A Ga atom (bonded to 5 O at 1.92 to 2.04 Å) in amorphous mixed oxide of indium, gallium and zinc in the atomic proportions 1:2:1 (defect-free, melt-quenched sample 8) was studied in r2SCAN with semicore states (remark: such values missed their lab check; a learned potential made the glass), where its ⁷¹Ga quadrupole coupling C_Q (eQV_zz/h) equals 22.8 MHz.
an extra carbon atom in an interstitial position near the (001) Si/SiO2 boundary (atomistic model 2) (1.3 Å into Si from interface 1, 3 Si bonds at q = +1, 3 Si bonds at q = -2) was studied in HSE06 (remark: one site in one model; this method missed its lab check), where its a_iso (29Si, atom with the most spin, q = -1) equals -227.2 MHz.
Within HSE06 (relaxed in HSE06), F_O in amorphous In-Zn oxide (In:Zn = 1:2) (at an O site originally bonded to Zn at 1.95 Å, In at 2.15 Å, In at 2.23 Å, Zn at 2.46 Å, In at 2.48 Å, Fermi level at the conduction band minimum, against ½F2 and ½O2) (remark: a learned potential made the glass; not checked against measurements; one site in one model) is found to have an E_f (q = +1) of -1.84 eV.
Within r2SCAN-D4/SMD//B3LYP-D4, In–P oxidation by H2O2(aq) in InP modeled as the In(OH)2(H2O)-PH2 cluster (4 extra explicit H2O, [etchant] = 1 M, multistep oxidation pathway) (remark: this method missed its lab check; includes the metal's uptake of water; the metal may hold too few waters) is found to have a ΔG(separated reactants → product complex) at 25 °C of -433.3 kJ mol⁻¹.
Within LC-ωPBE-D3(BJ)/SMD//B3LYP-D4, the aqueous oxidation of the Si-Ge bond of SiH2(OH)-GeH3 (a cluster model of SiGe) by peracetic acid with HF (3 further explicit waters, etchant at 1 mol/L, its parts already together, an alternative to the lowest path found, multistep oxidation) (remark: this method missed its lab check; ωB97M-V's barriers for Ge and SiGe are far above those from measured etch rates) is found to have a largest free energy barrier at 25 °C measured from the reactants or any preceding minimum of 114.6 kJ mol⁻¹.
α-In2Se3-structured Al2Te3 bilayer, face to face through the fourfold sides, AcBbA BcCaB → AcBbA CaAbC sliding (bottom-up stacking notation, uppercase anions) was studied in optB86b-vdW (remark: not checked against measurements), where its lattice constant (fixed at the monolayer value) equals 4.090 Å, its electrostatic potential step change (top − bottom, in vacuum) equals 36.3 mV, its switchable 2D polarization (half the absolute change in out-of-plane dipole moment per unit area) equals 0.161 pC/m, its monolayer (1L) 2D stiffness C11 equals 77.4 N/m and its monolayer (1L) 2D stiffness C12 equals 26.6 N/m.
Mn on B's site in BN (F-43m) (charge +1, spin 1/2, about D2d symmetry, nucleus: B with 4 N at 1.54 to 1.57 Å, 2.62 Å from the atom with the most spin, mean of 8 alike) was studied in HSE06 (remark: in a test radical the isotropic part was over 25% off the all-electron value), where its A(¹¹B) principal value (smallest in magnitude) equals 1.81 MHz, its principal ¹¹B hyperfine coupling constant with the second-largest absolute value equals 2.15 MHz, its principal ¹¹B hyperfine coupling constant with the largest absolute value equals 6.59 MHz and its core polarisation term of the ¹¹B isotropic HFCC equals -0.29 MHz.
nickel adatom layer on the aluminum-terminated Ni2Al3(10-11) surface (slab area 1.21 × 10⁻¹⁴ cm² per cell) was studied in r2SCAN+rVV10//rev-vdW-DF2 (remark: not checked against measurements; may include the slab's own magnetism), where its integral formation energy per adsorbate at 0.8 nm⁻², Ni(s) reference equals 0.14 eV, its integral formation energy per adsorbate at 10.8 nm⁻², Ni(s) reference equals -0.02 eV, its integral formation energy per adsorbate at 12.4 nm⁻², Ni(s) reference equals -0.02 eV and its integral formation energy per adsorbate at 20.7 nm⁻², Ni(s) reference equals 0.08 eV.
Within HSE06, interstitial H near the interface of amorphous Al2O3 on amorphous Si3N4 (3.8 Å into the amorphous Si3N4 from interface 2, bonded to 1 N at charge +1, bonded to 1 Si at charge -1, Fermi level at the VBM of amorphous Si3N4, against H2 molecules) (remark: one site in one model; its rebonding leaves an atom further out short of a bond; the H stays a proton, with its electrons on the stack's own atoms; not checked against measurements) is found to have an E_f (q = 0) of 1.15 eV.
The etch step (*O)SnF3 + H2O(g) → *OH + SnF3(OH)(g) (H2O breaking the last Sn-O back bond; once the site has reacted with 2 HF; Sn in place of the reacting Si atom; the site also has a dative bond to *OH) on α-cristobalite SiO2(101) with 4.9 single silanols per nm² (1.63 nm² cell) was studied in r2SCAN+rVV10 (remark: not checked against measurements; other bonds change too), where its ΔE (separated reactants → separated products) equals 1.47 eV and its ΔE (separated reactants → adsorbed products) equals -0.34 eV.
the reaction of adsorbed HCOOH with adsorbed O to give adsorbed HCOO and adsorbed OH on Mo(110) pre-covered with 6.2 O atoms per nm² (slab area 1.12 × 10⁻¹⁴ cm² per cell) was studied in rev-vdW-DF2 (remark: this method missed its lab check on clean surfaces' barriers; the layer rearranges into a higher form than its reference, and a lower one may exist), where its transition-state energy relative to the separately adsorbed reactants equals 0.24 eV.
The Li–Fe complex (Li_{Ga}–Fe_{Ga}) in monoclinic Ga2O3 (charge -2, spin 5/2, on the Ga site with 6 O at a mean 2.00 Å and the Ga site with 6 O at a mean 2.00 Å, about C1 symmetry, nucleus: O with 2 Ga at 1.82 to 1.92 Å and 1 Fe at 2.03 Å, 2.03 Å from the atom with the most spin) was studied in HSE06, where its net p-electron spin within the atom's projector augmented-wave sphere equals 0.075 electrons.
Within r2SCAN+rVV10, a surface O atom (bonded to 2 Al, and to Si of the adsorbate; 0.1 Å above the adsorbate-free surface's top heavy atom) beside reacted SiMe2Cl2 (split into C2H6ClSi (on O) and Cl (on Al)) on clean α-Al2O3(0001) (areal coverage of 0.73 per square nanometer) (remark: other products may be lower) is found to have a minimum O–Al bond length of 1.85 Å, a length of the longest oxygen–aluminum bond of 1.93 Å and an O(surface)-Si(adsorbate) bond distance of 1.69 Å.
Within PBE0-D3(BJ)/SMD//B3LYP-D4 with no outer waters, the aqueous conversion of [Ta(C7H4O3)(OH)3(H2O)] (distorted octahedral, singlet, ligand bound by 1 carboxyl O and 1 phenolic O) to [Ta(C7H5O3)(OH)4(H2O)] (octahedral, singlet, ligand bound by 1 carboxyl O, protonated at phenolic O) (balanced by liquid water; ligand, in any protonation state: salicylate) (remark: not checked against measurements) is found to have a standard ΔG at 25 °C of 14.4 kJ mol⁻¹.
an isolated slab with 8 metal-atom layers built from bulk antipolar Pbca ZrO2 in the (201) orientation (indexed with a = 10.1 Å, b = 5.3 Å, c = 5.1 Å, coverage of 6 H2O per 75 Å² on each surface) was studied in r2SCAN+rVV10 (remark: not checked against measurements), where its average Bader charge on the cations of cation plane 1, counting inwards from the surface (mean of the two sides) equals 2.68 e, its average Bader charge on the cations of cation plane 2, counting inwards from the surface (mean of the two sides) equals 2.68 e, its average Bader charge on the cations of cation plane 3, counting inwards from the surface (mean of the two sides) equals 2.68 e and its average Bader charge on the cations of cation plane 4, counting inwards from the surface (mean of the two sides) equals 2.68 e.
An F atom (bonded to 2 Hf of the surface) of reacted WF6 (split into F5H2NW (with NH2 from the slab, on Hf and O) and F (on Hf)) on aminated monoclinic HfO2(001), with 3.8 bridging NH2 and 3.8 bridging OH per nm² (coverage 0.95 per nm²) was studied in r2SCAN+rVV10 (remark: the surface is metastable, as it has a lower form; other products may be lower), where its min. F-Hf bond length (to surface) equals 2.08 Å, its maximum F–Hf bond distance to the substrate equals 2.13 Å and its vertical distance above the highest heavy atom of the adsorbate-free surface equals -0.3 Å.
N,F-codoped polar orthorhombic HfO2 (Pca2_1) with N on 3.12% and F on 3.12% of the anion sites (Hf32O60N2F2 simulation cell under stress-free conditions, homogeneous 180° switching through the Pbcm structure with oxygen crossing the metal-atom planes) was studied in PBEsol (remark: not checked against measurements), where its energy barrier to polarisation reversal, ΔE_b equals 163.6 meV per formula unit, its E_reversed − E_initial (dopants fixed in place) equals 11.1 meV per formula unit and its spontaneous polarization P_s (half the switched charge along c) equals 66.5 μC/cm².
Within r2SCAN on HSE06 geometries, Hf-site Ag (Ag_{Hf}) in HfZrO4 (Pc) (polar orthorhombic phase, Hf and Zr in alternate (001) planes, charge +1, spin 1, about C1 symmetry, nucleus: O with 2 Zr at 2.18 to 2.27 Å, 1 Hf at 2.24 Å, 1 O at 2.35 Å and 1 Ag at 2.52 Å, with the most spin) (remark: a lower, rearranged state exists) is found to have a nuclear quadrupole coupling constant of ¹⁷O of -11.1 MHz and a Voronoi atomic spin population ρ of 0.657 electrons.
H at an interstitial site in amorphous In-Sn oxide (In:Sn = 5:1 at. ratio) (155-atom model no. 3, E_F = E_CBM, chemical potential from ½H2) was studied in r²SCAN (remark: a learned potential made the glass; the activation energy is too high, to judge by measurements on In-Ga-Zn oxides), where its combined formation (lowest) and long-range migration energy, E_f + E_b, in the +1 charge state equals -0.43 eV.
the product complex of the vapor-phase ligand redistribution TaH2(CH3)Cl2 + BH3 → TaH3Cl2 + BH2CH3 (spin multiplicity 1) was studied in PBE0-D3(BJ)//ωB97X-D3(BJ) (remark: not checked against measurements), where its enthalpy at 298 K with respect to the infinitely separated reactants equals -222.3 kJ mol⁻¹.
Within rev-vdW-DF2, an ordered monolayer of the alcohol C8H18O (R-OH → RO* + ½ H2, R = octyl) on bare TiN(100) (3.74 molecules per nm², 1 per cell) (remark: this kind of calculation missed its lab check) is found to have a monolayer thickness (top atom of the uncoated surface to top atom of the molecules, excluding H) of 8.3 Å.
Within r2SCAN+rVV10, the etch reaction NiO(s) + 2 HCl(g) + TMEDA(g) → NiCl2(TMEDA)(g) + H2O(g) (TMEDA = tetramethylethylenediamine) of NiO bulk phase (Fm-3m) is found to have a ΔE_overall per atom removed of -1.39 eV.
Within LAK with a full core hole on r2SCAN geometries, an O atom (neighbours Ga at 1.89 Å (which has 4 O), Zn at 2.00 Å (4 O), Zn at 2.03 Å (4 O), Zn at 2.11 Å (5 O)) in a-Ga-Zn-O (cation ratio Ga:Zn = 1:5) (defect-free, melt-quenched sample 3, broadened by 1 eV, energy scale aligned to the experimental peak of ZnO) (remark: such values missed their lab check; a learned potential made the glass) is found to have an O K-edge XANES onset energy at σ = 0.25 Mb of 532.44 eV, a centre of gravity of the oxygen K-edge X-ray absorption spectrum over 528–548 eV of 538.50 eV, an oxygen K-edge absorption peak energy (1st of 2 peaks) of 534.4 eV and an O K-edge absorption peak energy (2nd of 2 peaks) of 540.4 eV.
Within LAK on r2SCAN geometries, an O atom (bonded to 2 Ga and 1 Zn at 1.84 to 1.93 Å) in a-Ga-Zn-O (cation ratio Ga:Zn = 1:1) (defect-free, melt-quenched sample 7) (remark: such values missed their lab check; a learned potential made the glass) is found to have a ¹⁷O quadrupolar coupling constant C_Q of 4.14 MHz.